Computed values

tetragonal rutile vanadium dioxide, alternating spin-up and spin-down (001) planes by LDA+U (remark: doubtful: it includes the strain energy of another functional's geometry) -> energy difference E − EFM (reference initialized as FM) 35.80 meV per V atom
CdI2-type hafnium disulphide by PBE0@PBE -> computed band gap 2.40 eV; vs observed: band gap = 1.96 eV (indirect)
PTO in No. 160 by PBEsol (remark: doubtful) -> min. optical phonon freq. at Γ (imag. as negative) 54.37 cm-1
Cs₂Se₂Te in No. 36, under uniaxial strain of +0.8% in the [010] direction by PET-OMAD-S (machine-learned potential) -> volume 36.5 A^3/atom
GaIn₂Li₄Sb in No. 166 by MACE-MPA-0 (machine-learned potential) -> volume 19.3 A^3/atom
Co₁₁Mo₂NiTa₂ in No. 38, (001) in-plane biaxial strain of -0.75% by MACE-MPA-0 (machine-learned potential) -> ΔE vs. the undeformed cell 1.762 meV/atom, direction-averaged in-plane stress σip (positive for tension) -3.201 GPa
fluorite-type platinum dialuminide in No. 225 by RPBE -> average DOS within approximately ±0.2 eV of the Fermi level 0.401 states/eV per atom, average electron speed at the Fermi level 9.922 10⁵ m/s
SrZr3O6 in R32, at 5 GPa by PBEsol -> volume 12.6 A^3/atom
Cs₂I₆LaLi in No. 225 by PBE -> bulk elastic modulus 12 GPa
CdMg₂Se₆Zn₃ in No. 156, (112̄0) in-plane biaxial strain of +0.5% by CHGNet 0.3.0+D3(BJ) (machine-learned potential) -> volume 24.7 A^3/atom
TiNb3Al2C2 in P-3m1, +1% biaxial strain in the (0001) plane by PBEsol -> average DOS within approximately ±0.4 eV of the Fermi level 0.391 states/eV per atom
Ba₄O₁₅PbSn₅ in No. 123 by PBE -> computed minimum direct energy gap 1.043 eV
ordered In₀.₇₅Al₀.₂₅As in No. 8, (001) in-plane biaxial strain of -1% by mBJ -> computed minimum direct energy gap 1.080 eV
Ag₃Mg in No. 221, in the MgPd₃ lattice by r2SCAN -> average DOS within approximately ±0.2 eV of the Fermi level 0.253 states/eV per atom, average electron speed at the Fermi level 13.39 10⁵ m/s
AsIInSc in No. 187, pressurized to 3 GPa by rev-vdW-DF2 -> a 3.877 Å, unit cell dimension c 17.41 Å, mass density 5.299 g/cm3, average nearest-neighbour interatomic distance 2.719 Å, shortest I nearest-neighbour distance 3.002 Å, maximum first-shell bond length around iodine 3.002 Å
Hg₄SSe₂Te in No. 6 by PBE -> formation energy from the elements -0.15 eV per atom